DFT results

r²SCAN+rVV10//rev-vdW-DF2 gives adsorbed SiF2I on the Ru/Si-terminated (110) surface of CsCl-type RuSi (remark: the same calculation in rev-vdW-DF2 missed its lab check) an energy of formation from HF(g), SiH4(g), HI(g) and H2(g) of -5.19 eV. r²SCAN+rVV10//rev-vdW-DF2 predicts that CH2CH adsorbed on Al/Rh-terminated RhAl(110) (remark: the same calculation in rev-vdW-DF2 missed its lab check) has a formation energy relative to CH4(g) and H2(g) of 2.16 eV. optB88-vdW//rev-vdW-DF2 predicts that CH* on N-precovered Rh(111), 4.0 N nm⁻² (1.01 nm² cell) (remark: the same calculation in rev-vdW-DF2 missed its lab check on clean surfaces) has a formation energy relative to CH4(g) and H2(g) of 0.95 eV and a coverage-induced change in adsorption energy from the clean surface (positive if weaker) of 0.29 eV. rev-vdW-DF2 predicts that adsorbed AlI2 on Al-terminated Al3Ti(110) (remark: this method missed its lab check) has a formation energy (reference species: Al(s), HI(g), H2(g)) of -3.59 eV. rev-vdW-DF2 gives CH2CC/RhSi(011) (MnP-type, Si-terminated, axes b < a < c) (remark: this method missed its lab check) a formation energy relative to CH4(g) and H2(g) of 4.68 eV. rev-vdW-DF2 gives atomic H adsorbed on Al-terminated RuAl(100) precovered with 7.4 CH3 per nm² (1.07 nm² cell) (remark: this method missed its lab check on clean surfaces) a H2(g)-referenced formation energy of -0.38 eV and a coverage-induced change in adsorption energy from the clean surface (positive if weaker) of -0.19 eV. rev-vdW-DF2 predicts that MoO(C6H6)* on O-precovered Mo(110), 10.7 O nm⁻² (1.12 nm² cell) (remark: this method missed its lab check on clean surfaces; the layer rearranges into a higher form than its reference, and a lower one may exist; the layer has a lower arrangement that the search missed) has a formation energy (reference phases: Mo(s), CH4(g), H2O(g), H2(g)) of 4.44 eV. optB88-vdW//rev-vdW-DF2 predicts that adsorbed Si atom on NiAl(110) with mixed Al–Ni termination (remark: the same calculation in rev-vdW-DF2 missed its lab check) has a formation energy relative to SiH4(g) and H2(g) of 0.13 eV. rev-vdW-DF2 gives a CH3CH2CH2 surface species on C54-TiSi2(131) with Si and Ti in the outermost layer (axis lengths a < b < c) (remark: this method missed its lab check) a formation energy relative to CH4(g) and H2(g) of 1.11 eV. r²SCAN+rVV10//rev-vdW-DF2 gives CH3C(C)CH* on N-precovered Ru(0001), 3.9 N nm⁻² (1.02 nm² cell) (remark: the same calculation in rev-vdW-DF2 missed its lab check on clean surfaces; the layer rearranges into a higher form than its reference, and a lower one may exist; the search may have missed a lower arrangement of the layer) a formation energy relative to CH4(g) and H2(g) of 3.96 eV and a coverage-induced change in adsorption energy from the clean surface (positive if weaker) of 0.75 eV. r²SCAN+rVV10//rev-vdW-DF2 predicts that Ir(C2H4)Cl2 adsorbed on the Ir (111) facet (remark: the same calculation in rev-vdW-DF2 missed its lab check; some starts fell apart, so it may be short-lived) has a formation energy (reference phases: Ir(s), CH4(g), HCl(g), H2(g)) of 0.26 eV. HISS predicts that O-vacancy defect near the interface of an amorphous Al2O3 film on amorphous SiO2 (5.2 Å into the amorphous Al2O3 from interface 1, at a site bonded to 4 Al, Fermi level at the VBM of amorphous Al2O3, against O2 molecules) (remark: one site in one model; a nearby site is lower; a lower state of another sort isn't counted; includes a wider rearrangement of the stack; a lower structure may be missing; not checked against measurements) has an E_f (q = +2) of -2.65 eV.